Simulation summary

r2SCAN+U run on NiO (R3m, rhombohedral) finished: volumetric mass density = 6.75 g/cc, energy relative to competing phases = 33 meV/atom; vs expt.: NiO (bunsenite, Fm-3m): density 6.67 g/cm³
DFT (PBE) run on TaBaTlSe4 (P21/m, monoclinic) finished: net spin moment = 0.00 μB/atom
DFT (r2SCAN) run on MnLa3AsO3Te (P4/nmm, tetragonal) finished: atomic volume = 21.0 Å³ per atom
G0W0 with spin-orbit coupling run on Ta2BaO6 (P63/mcm, hexagonal) finished: calculated bandgap = 6.48 eV; vs expt.: Ta2BaO6 (orthorhombic): band gap 4.1 eV
DFT (r2SCAN) run on Be3NiTi2 (R-3m, rhombohedral) finished: largest local moment = 0.74 Bohr magnetons, saturation magnetic polarisation Js = 0.35 T, absolute value of the spin polarization at EF = 28 %, E(lowest non-FM order) − E(FM) = 32 meV per magnetic atom
an optimally tuned hybrid (PBE-based, with a spin-orbit correction) run on ScYLi2O4 (P2/c, monoclinic) finished: calculated Eg^dir − Eg (optimally tuned hybrid) = 0.00 eV
r2SCAN+rVV10 run on Bi2Mn2Sr (I4/mmm, tetragonal) finished: atomic volume = 27.8 Å³ per atom
DFT (r2SCAN) run on Ba2PuNbO6 (C2/m) finished: exothermicity of the CO2 uptake reaction = 3.22 eV per molecule, relative mass taken up as CO2 in the first step = 3.1 %
DFT (PBE) run on ZrCl2 (P63/mmc) finished: formation energy per atom = -1.72 eV per atom; vs expt.: ZrCl2 (phase not stated): formation enthalpy -502 kJ/mol (298.15 K)
r2SCAN+rVV10 run on KCoP (P4/nmm) finished: formation energy per atom = -0.49 eV per atom
r2SCAN+rVV10 run on Ag2TiBr6 (P-31m) finished: formation energy per atom = -0.90 eV per atom
DFT (r2SCAN) run on FeThSi (I41md, tetragonal) finished: volumetric mass density = 8.61 g/cc, cohesive energy Ec = 5.54 eV per atom, electronic DOS g(EF) = 0.581 per eV per atom
r2SCAN+U run on Pb4Mn3AlO16B4 (P-1, triclinic) finished: modulus of rigidity = 34 GPa, E = 88 GPa
hybrid DFT (HSE06) run on Cs2GeF6 (Fm-3m, cubic) finished: calculated bandgap = 8.75 eV
r2SCAN+U run on VOsSr2O6 (C2/m, monoclinic) finished: net spin moment = 0.10 μB/atom
DFT (PBE) run on Mn2NiMgF8 (Immm, orthorhombic) finished: volumetric mass density = 3.83 g/cc, energy relative to competing phases = 43 meV/atom, cohesive energy Ec = 4.41 eV per atom
r2SCAN+U run on MnTiO4 (C2/m) finished: formation energy per atom = -2.52 eV per atom
DFT (r2SCAN) run on cubic perovskite MgCsF3 finished: volumetric mass density = 4.84 g/cc, energy relative to competing phases = 54 meV/atom, cohesive energy Ec = 4.45 eV per atom
r2SCAN+D4 with independent particles and HSE06's gap, at long wavelengths run on AsN3S20Cl4 (P1, triclinic), gap: HSE06, wavelength: 589, thickness: 500 finished: long-wavelength refractive index (IPA) = 2.08, IPA birefringence Δn(0) in the static limit = 0.202
rev-vdW-DF2 run on BiAgTe2 (R-3m, rhombohedral) finished: volumetric mass density = 8.11 g/cc, energy relative to competing phases = 7 meV/atom; vs expt.: BiAgTe2 (phase not stated): density 8.14 g/cm³ (X-ray density)
r2SCAN+rVV10 run on TeS5 (C2, monoclinic) finished: atomic volume = 25.9 Å³ per atom
DFT (r2SCAN) run on BeCoSi (Cmcm, orthorhombic) finished: net spin moment = 0.06 μB/atom
DFT (r2SCAN) run on LiFePd2 (Fm-3m) finished: net spin moment = 0.97 μB/atom
DFT (PBE) run on ZrCs4Se4 (P-421c, tetragonal) finished: volumetric mass density = 3.84 g/cc, cohesive energy Ec = 3.49 eV per atom